{"formula": "sapphire (alumina)", "case": "nearest-neighbor O_{i}–H_{i} pair, charge -1, atom: O with 4 Al at 1.82 to 1.99 Å and 3 O at 2.08 to 2.23 Å, part of the defect", "xc": "PBEsol ΔSCF on r2SCAN geometries", "remark": "such values missed their lab check", "change in oxygen 1s binding energy from its perfect-crystal value [eV]": -1.81}
{"formula": "rhombohedral lanthanum aluminate", "case": "point defect N_{O}, charge -1, atom: O with 2 Al at 1.89 to 1.92 Å and 4 La at 2.52 to 2.84 Å, 3.8 Å from the defect", "xc": "PBEsol ΔSCF on r2SCAN geometries", "remark": "such values missed their lab check", "change in oxygen 1s binding energy from its perfect-crystal value [eV]": -0.17}
{"formula": "amorphous InGaZnO4 of low density (5.53 g/cm³)", "case": "hydroxyl's O at interstitial H (charge +1)", "xc": "LAK ΔSCF on r2SCAN geometries", "remark": "a learned potential made the glass; without the cell's charged background, about 0.2 eV higher per unit of positive charge; some sites aren't minima in HSE06; some sites include a lasting rearrangement of the glass", "O 1s BE shift vs. the defect-free film's O mean (average of the 3 sites with 3 In as bonded neighbors) [eV]": 1.41, "ΔBE(O 1s) vs. the defect-free film's O mean, avg. of the 4 sites bonded to 1 In + 1 Ga [eV]": 1.82, "O 1s core-level shift (CLS) averaged over the 3 sites with 1 In, 1 Ga and 1 Zn as bonded neighbours, referenced to the mean O binding energy in the defect-free film [eV]": 1.90}
{"formula": "clean (0001) surface of cobalt", "case": "O atom (bonded to Mo, and to 3 Co of the surface) of intact adsorbed MoO2Cl2, θ = 1.19 nm⁻²", "xc": "PBEsol ΔSCF on r2SCAN+rVV10 geometries", "remark": "not checked against measurements; partly dissociated, with a bond stretched by over 18%; at best metastable, as a reacted form is lower", "O 1s binding energy shift relative to O bonded to Mo in gas-phase MoO2Cl2 (work function of the adsorbate-free surface added) [eV]": -2.60}
{"formula": "(100)-oriented orthorhombic Hf0.5Zr0.5O2 on amorphous SiO2", "case": "O atom (bonded to 1 Si at 1.67 Å, 1 Zr at 2.03 Å and 1 Hf at 2.32 Å; 2.0 Å from the defect's centre; 0.1 Å into the amorphous SiO2 from the interface) at an O vacancy (charge 0; 0.3 Å into the orthorhombic Hf0.5Zr0.5O2 from the interface) in a stack", "xc": "r2SCAN ΔSCF on HSE06 geometries", "remark": "atoms' shifts narrowly missed their lab check; one small model of the interface; the alloy is an ordered stand-in; includes this model's interface dipole", "core-level O 1s binding-energy shift (relative to the mean line inside the orthorhombic Hf0.5Zr0.5O2 without the defect) [eV]": 0.43}
{"formula": "monoclinic hafnium oxide", "sg": "P2_1/c, no. 14", "case": "point defect Hf_{i}, charge +4, atom: O with 4 Hf at 1.97 to 2.26 Å, 2.0 Å from the defect", "xc": "PBEsol ΔSCF on r2SCAN geometries", "remark": "such values missed their lab check", "ΔE_B(O 1s) relative to the same site in the perfect lattice [eV]": 1.78, "O 1s binding energy minus its site-averaged value in the defect-free lattice [eV]": 1.54}
{"formula": "HfO2/nitrided SiO2/Si(001)", "case": "O atom (bonded to 2 Si at 1.69 to 1.75 Å and 1 Hf at 2.31 Å; 0.2 Å into the amorphous SiO2 from the SiO2/HfO2 interface nearest the channel's lower face) in a stack", "xc": "r2SCAN ΔSCF on HSE06 geometries", "remark": "atoms' shifts narrowly missed their lab check; one small model of the interface; a final state kept from drawing electrons into an empty level", "O 1s XPS chemical shift referenced to the mean line in the interior of the amorphous SiO2 above the channel [eV]": 0.58}
{"formula": "SiO2-covered Si(001) (model #4)", "case": "O atom (bonded to 1 H at 0.96 Å and 1 Si at 1.61 Å with an angle of 120°; 3.3 Å into the amorphous SiO2 from the interface) in a stack", "xc": "HSE06 ΔSCF", "remark": "atoms' shifts narrowly missed their lab check; one small model of the interface", "O 1s core-electron binding energy shift (ΔCEBE), with the a-SiO2 interior average set to zero [eV]": 0.12}
{"formula": "Hf0.5Zr0.5O2/SiO2 on Si(001)", "case": "O atom (bonded to 2 Si at 1.61 to 1.64 Å with an angle of 147°; 2.6 Å into the amorphous SiO2 from the Si/SiO2 interface at the channel's lower face) in a stack", "xc": "PBEsol ΔSCF on HSE06 geometries", "remark": "atoms' shifts narrowly missed their lab check; one small model of the interface", "O 1s XPS chemical shift referenced to the mean line in the interior of the amorphous SiO2 above the channel [eV]": -0.03, "initial-state term of the O 1s XPS chemical shift, measured from the mean peak position within the amorphous SiO2 layer on the upper channel surface [eV]": 0.04, "final-state contribution to the O 1s core-level shift relative to the mean line inside the amorphous SiO2 on the upper face of the channel [eV]": -0.07}
{"formula": "rutile TiO2", "sg": "P42/mnm", "case": "Y on Ti's site, charge -1, atom: O with 2 Ti at 1.89 to 1.90 Å and 1 Y at 2.19 Å, 2.2 Å from the defect", "xc": "r2SCAN ΔSCF", "remark": "such values missed their lab check", "change in oxygen 1s binding energy from its perfect-crystal value [eV]": -0.19, "O 1s BE shift due to initial-state effects, relative to the perfect lattice [eV]": -0.32, "final-state contribution to the O 1s core-level shift relative to the perfect crystal [eV]": 0.13}
{"formula": "atomistic model 2 of SiO2 on the basal planes of 4H-SiC", "case": "O atom (bonded to 1 C at 1.46 Å and 1 Si at 1.63 Å with an angle of 128°; 0.7 Å into the amorphous SiO2 from the interface at the C face (000-1) of 4H-SiC) in a stack", "xc": "r2SCAN ΔSCF on HSE06 geometries", "remark": "atoms' shifts narrowly missed their lab check; one small model of the interface", "O 1s core-electron binding energy shift (ΔCEBE), with the a-SiO2 interior average set to zero [eV]": -0.38}
{"formula": "α-cristobalite SiO2(101) with 4.9 single silanols per nm²", "case": "O atom (in C9H17N2O3Zr; bonded to C and O; accepting an H bond from O) of the adsorbed product of the step O-Zr(C5H5)(NMe2)2* + O3 → O-Zr(C5H5)(NMe2)(NMeCH2-OOOH)* (earlier: ZrCp(NMe2)3 binds at O-H and loses NMe2 as HNMe2), coverage 0.61 per nm²", "xc": "HSE06 ΔSCF on r2SCAN+rVV10 geometries", "remark": "not checked against measurements; the product may have lower forms; less sure, as electrons probably drifted into a level that the hole pulls down", "O 1s core-level shift with respect to O bound to another O in gaseous O3 [eV]": -2.64}
{"formula": "amorphous HfO2 sandwiched between TaN(001) electrodes", "case": "O atom (bonded to 1 Ta at 2.12 Å and 3 Hf at 2.17 to 2.22 Å; 2.0 Å into the amorphous HfO2 from the electrode's outer plane) in a stack", "xc": "PBEsol ΔSCF on r2SCAN geometries", "remark": "atoms' shifts narrowly missed their lab check; one small model of the interface; the shift's zero is unsure by a few tenths of an eV", "core-level shift (CLS) of O 1s from its mean binding energy in amorphous HfO2 between 3 and 5.5 Å from the metal [eV]": 0.23, "initial-state contribution to the O 1s core-level shift relative to the mean line in the amorphous HfO2 at 3 to 5.5 Å from the metal [eV]": 0.39, "ΔBE(O 1s) from final-state screening (vs. a-HfO2 average at 3–5.5 Å from the metal) [eV]": -0.16}
{"formula": "amorphous SiO2 on amorphous InGaZnO4 (model 2)", "case": "O atom (bonded to 2 Si at 1.62 to 1.64 Å with an angle of 136°; 2.9 Å from the defect's centre; 6.3 Å into the amorphous SiO2 from the interface) at an O vacancy with added NH (charge 0; 6.3 Å into the amorphous SiO2 from the interface) in a stack", "xc": "r2SCAN ΔSCF on HSE06 geometries", "remark": "atoms' shifts narrowly missed their lab check; one small model of the interface; includes this model's interface dipole", "O 1s chemical shift from the average binding energy in the bulk-like region of the amorphous InGaZnO4 in the absence of the defect [eV]": 1.81}
{"formula": "alpha-quartz germanium dioxide", "case": "point defect Vac_{Ge}, charge -2, atom: O with 1 O at 1.48 Å and 1 Ge at 1.82 Å, part of the defect", "xc": "PBEsol ΔSCF on r2SCAN geometries", "remark": "such values missed their lab check; less sure, as charge may have moved towards the hole", "change in oxygen 1s binding energy from its perfect-crystal value [eV]": 0.23}
{"formula": "amorphous In-Ga-Zn oxide (In:Ga:Zn = 2:1:1)", "case": "O atom (of a hydroxyl; neighbours Zn at 1.97 Å (which has 4 O), Zn at 2.02 Å (4 O), In at 2.24 Å (6 O); H at 1.006 Å; 1.01 Å from the defect) at interstitial H (charge +1; as a hydroxyl; nearest metals Zn at 2.2 Å, Ga at 2.4 Å, Zn at 2.4 Å, In at 2.6 Å and In at 2.8 Å)", "xc": "LAK ΔSCF on r2SCAN geometries", "remark": "a learned potential made the glass; without the cell's charged background, about 0.2 eV higher per unit of positive charge", "O 1s XPS binding energy shift vs. the mean over O atoms in the defect-free film [eV]": 1.72}
{"formula": "amorphous In-Ga mixed oxide with a molar In-to-Ga ratio of 1:1", "case": "O atom (neighbours Ga at 1.83 Å (which has 4 O), In at 2.05 Å (5 O), In at 2.19 Å (6 O); 2.9 Å from the defect) at an O vacancy (charge 0; the missing O was bonded to 3 In; nearest metals In at 1.7 Å, In at 1.9 Å, In at 2.6 Å, Ga at 3.4 Å and Ga at 3.5 Å)", "xc": "LAK ΔSCF on r2SCAN geometries", "remark": "not checked against measurements; a learned potential made the glass", "O 1s XPS binding energy shift vs. the mean over O atoms in the defect-free film [eV]": -0.22}
{"formula": "amorphous In-Ga mixed oxide with a molar In-to-Ga ratio of 1:5", "case": "O atom (of a hydroxyl; neighbours Ga at 1.83 Å (which has 4 O), Ga at 2.16 Å (4 O); H at 0.976 Å; 0.98 Å from the defect) at an O vacancy holding two H (charge +2; as one H on metal and a hydroxyl; the missing O was bonded to 3 Ga; nearest metals Ga at 2.0 Å, Ga at 2.2 Å, Ga at 2.6 Å, Ga at 3.2 Å and Ga at 3.4 Å)", "xc": "HSE06 ΔSCF on r2SCAN geometries", "remark": "a learned potential made the glass; without the cell's charged background, about 0.2 eV higher per unit of positive charge", "O 1s XPS binding energy shift vs. the mean over O atoms in the defect-free film [eV]": 0.77}
{"formula": "amorphous 1:3:6 indium-gallium-zinc oxide", "case": "O atom (neighbours Ga at 1.83 Å (which has 4 O), Zn at 1.99 Å (4 O), Zn at 2.08 Å (5 O), Ga at 2.21 Å (5 O)), quenched structure 2, no defects", "xc": "r2SCAN ΔSCF", "remark": "not checked against measurements; a learned potential made the glass", "O 1s XPS binding energy shift vs. the mean over O atoms in the defect-free film [eV]": 0.11}
{"formula": "amorphous HfO2 sandwiched between Ti3AlC(001) electrodes", "case": "O atom (bonded to 2 Hf at 2.00 to 2.03 Å and 1 Ti at 2.00 Å; 2.8 Å from the defect's centre; 2.0 Å into the amorphous HfO2 from the electrode's outer plane) at an O vacancy (1.8 Å into the amorphous HfO2 from the electrode's outer plane) in a stack", "xc": "PBEsol ΔSCF on r2SCAN geometries", "remark": "atoms' shifts narrowly missed their lab check; one small model of the interface; the stack's own moments are left out", "O 1s core-level shift relative to the same atom in the defect-free structure [eV]": 0.00, "O 1s chemical shift due to initial-state effects, relative to the same atom in the defect-free system [eV]": 0.06, "core-hole screening contribution to the O 1s shift with respect to the same atom in the absence of the defect [eV]": -0.06}
{"formula": "clean Si(100)-p(2×2) surface with asymmetric dimers", "case": "O atom (bonded to C; O-C 1.15 Å; one of 2 alike) of intact adsorbed Co(CO)3(NO), θ = 0.85 nm⁻²", "xc": "HSE06 ΔSCF on r2SCAN+rVV10 geometries", "remark": "not checked against measurements; less sure, as electrons probably drifted into a level that the hole pulls down", "O 1s CLS vs. C-bonded O in gas-phase Co(CO)3(NO) [eV]": -2.10}
{"formula": "amorphous Ga-Zn mixed oxide with a molar Ga-to-Zn ratio of 1:1", "case": "O atom (neighbours Ga at 1.82 Å (which has 3 O), Ga at 1.89 Å (4 O), Zn at 1.93 Å (3 O); 2.92 Å from the defect) at an O vacancy (charge +2; the missing O was bonded to 2 Ga and 2 Zn; nearest metals Ga at 2.5 Å, Zn at 2.6 Å, Zn at 3.0 Å, Ga at 3.1 Å and Zn at 3.1 Å)", "xc": "LAK ΔSCF on r2SCAN geometries", "remark": "not checked against measurements; a learned potential made the glass; without the cell's charged background, about 0.2 eV higher per unit of positive charge", "O 1s XPS binding energy shift vs. the mean over O atoms in the defect-free film [eV]": 1.10}
{"formula": "amorphous 3:1:2 indium-gallium-zinc oxide", "case": "O atom (neighbours Ga at 1.86 Å (which has 3 O), Zn at 1.89 Å (4 O), In at 2.12 Å (5 O); 2.38 Å from the defect) at an O vacancy holding one H (charge -1; as H on metal; the missing O was bonded to 2 In and 1 Ga; nearest metals In at 2.0 Å, In at 2.3 Å, Ga at 2.4 Å, Ga at 3.0 Å and Zn at 3.5 Å)", "xc": "r2SCAN ΔSCF", "remark": "not checked against measurements; a learned potential made the glass; metals trap two of the electrons, and in HSE06 such forms are almost never as stable as charge +1; without the cell's charged background, about 0.2 eV higher per unit of positive charge", "O 1s XPS binding energy shift vs. the mean over O atoms in the defect-free film [eV]": -0.40}
{"formula": "amorphous 2:3:1 indium-gallium-zinc oxide", "case": "O atom (of a hydroxyl; neighbours Ga at 1.93 Å (which has 4 O), In at 2.17 Å (6 O); H at 0.986 Å; 0.99 Å from the defect) at interstitial H (charge -1; as a hydroxyl; nearest metals Ga at 2.4 Å, In at 2.6 Å, Ga at 2.6 Å, In at 3.0 Å and Zn at 3.1 Å)", "xc": "r2SCAN ΔSCF", "remark": "a learned potential made the glass; metals trap two of the electrons, and in HSE06 such forms are almost never as stable as charge +1; without the cell's charged background, about 0.2 eV higher per unit of positive charge", "O 1s XPS binding energy shift vs. the mean over O atoms in the defect-free film [eV]": 0.63}